Q: What does SCAN+rVV10 give for Ba2SeTe (space group Pmmn)?
A: The computed smallest direct gap is 2.004 eV.

Q: What does HSE06 give for TlInTiF6 (space group Cm)?
A: The computed smallest direct gap is 4.191 eV.

Task: estimate the HSE03 result for Sn4SSe7 (space group Cm).
Answer: computed smallest direct gap 1.294 eV

Task: estimate the r²SCAN+D3(BJ) result for the (110) surface of NaCaP (space group F-43m) (slab thickness = 4.7 Å).
Answer: computed smallest direct gap 1.700 eV

Q: What does HISS give for the (100) surface of CsNaTe (space group P4/nmm) (13.1 Å film)?
A: The computed smallest direct gap is 2.764 eV.

Task: estimate the LDA result for a sheet of Li2SeI6 (space group R-3) (2 layers).
Answer: computed smallest direct gap 1.720 eV

Task: estimate the r2SCAN result for stannite-type Cu2HgGeS4.
Answer: computed smallest direct gap 0.308 eV
Measurements on Cu2HgGeS4 (high-temperature orthorhombic, Pmn21) find a band gap of 1.6 eV.

Q: What does PBEsol+D3(BJ) give for astatine (space group Cmce)?
A: The computed smallest direct gap is 0.792 eV.

Q: What does r²SCAN+SOC give for the (010) surface of Pb2CdSeTe2 (space group Imm2) (9.3 Å film)?
A: The computed smallest direct gap is 0.556 eV.

Q: What does LDA give for Mg3SSe2 (space group Cc)?
A: The computed smallest direct gap is 2.489 eV.

Q: What does r2SCAN give for the (101) surface of tetragonal thallium monosulfide (space group I4/mcm) (slab thickness = 5.1 Å)?
A: The computed smallest direct gap is 1.753 eV.
Measurements on TlS (TlS II, α-NaFeO2 type, R-3m) find an optical gap of 1.0 eV (298 K, metastable high-pressure phase, measured at ambient pressure; approximate, ±0.1 eV, optical absorption).

Q: What does HSE06 give for the (010) surface of Rb2In2As2O (space group C2/m) (slab thickness = 10.7 Å)?
A: The computed smallest direct gap is 1.399 eV.

Q: What does HSE12 give for the (001) surface of BaAg2GeS4 (space group I222) (slab thickness = 15.9 Å)?
A: The computed smallest direct gap is 2.441 eV.

Q: What does HSE06 give for the (100) surface of Mg2Cd3Se2Te3 (space group Imm2) (slab thickness = 6.7 Å) (remark: doubtful: the cells may differ in a second way, such as a distortion that only some of them made, so their differences needn't come from the stated change)?
A: The computed smallest direct gap is 2.284 eV.

Task: estimate the r²SCAN+D3(BJ)+SOC result for MgHg2ZnS4 (space group R3m).
Answer: computed smallest direct gap 0.942 eV

Task: estimate the HSE06 result for the (010) surface of CuGa2AsSe2 (space group Cmc21) (6.8 Å film).
Answer: computed smallest direct gap 1.904 eV